DFT results

When Li2CdSiTe4 (I-4, No. 82) is calculated with derived from HSE06+D3, and from the study of doping limits (r²SCAN, against HSE06's band edges), the width of the Fermi-level window between the doping limits is 0.68 eV.

We ran derived from HSE06, and from the study of doping limits (r²SCAN+rVV10, against HSE06's band edges) on MgAl2Te4 (I-42m, No. 121) and found that its width of the Fermi-level window between the doping limits is 0.99 eV.

We ran derived from HSE06+D3, and from the study of doping limits (r²SCAN+rVV10, against HSE06's band edges) on Al2GeSe4 (R-3m, No. 166) and found that its width of the Fermi-level window between the doping limits is -0.03 eV.

When AgMg2InS4 (Pmn2_1, No. 31) is calculated with derived from HSE06, and from the study of doping limits (r²SCAN, against HSE06's band edges), the width of the Fermi-level window between the doping limits is 1.27 eV.

We ran derived from HSE06, and from the study of doping limits (r²SCAN+rVV10, against HSE06's band edges) on ZnAl2Te2Se2 (C2, No. 5) and found that its width of the Fermi-level window between the doping limits is 1.31 eV.

We ran derived from HSE06, and from the study of doping limits (r²SCAN+rVV10, against HSE06's band edges) on CuHgInTe3 (Cm, No. 8) and found that its width of the Fermi-level window between the doping limits is 0.46 eV.

We ran derived from HSE06, and from the study of doping limits (r²SCAN+rVV10, against HSE06's band edges) on NaLi3TiTeSe3 (P2_12_12_1, No. 19) and found that its width of the Fermi-level window between the doping limits is 1.01 eV.

We ran derived from HSE06, and from the study of doping limits (r²SCAN+rVV10, against HSE06's band edges) on Li2MgSiTe2Se2 (P1, No. 1) and found that its width of the Fermi-level window between the doping limits is 0.76 eV.

We ran derived from HSE06, and from the study of doping limits (r²SCAN, against HSE06's band edges) on chalcopyrite BeGeP2 and found that its width of the Fermi-level window between the doping limits is 1.97 eV.

When Li6CdGe3Te2Se4S4 (C2, No. 5) is calculated with derived from HSE06, and from the study of doping limits (r²SCAN, against HSE06's band edges), the width of the Fermi-level window between the doping limits is 0.67 eV.

When MgGa2Te4 (Pc) is calculated with derived from HSE06, and from the study of doping limits (r²SCAN, against HSE06's band edges), the width of the Fermi-level window between the doping limits is 0.79 eV.

We ran derived from HSE06, and from the study of doping limits (r²SCAN+rVV10, against HSE06's band edges) on Al7Sb2Te8 (C2, No. 5) and found that its width of the Fermi-level window between the doping limits is 0.73 eV.

When ordered Ge0.125Si0.875 (P-43m, No. 215) is calculated with derived from HSE06, and from the study of doping limits (r²SCAN, against HSE06's band edges), the width of the Fermi-level window between the doping limits is 3.79 eV.

When Zn6PtO8 (Fm-3m, No. 225) is calculated with derived from HSE06, and from the study of doping limits (r²SCAN, against HSE06's band edges), the width of the Fermi-level window between the doping limits is 0.83 eV.

When BeSnP2 (I-42d) is calculated with derived from HSE06, and from the study of doping limits (r²SCAN, against HSE06's band edges), the width of the Fermi-level window between the doping limits is 1.73 eV.

We ran derived from HSE06, and from the study of doping limits (r²SCAN+rVV10, against HSE06's band edges) on Zn2InAl3Se8 (C2) and found that its width of the Fermi-level window between the doping limits is 0.84 eV.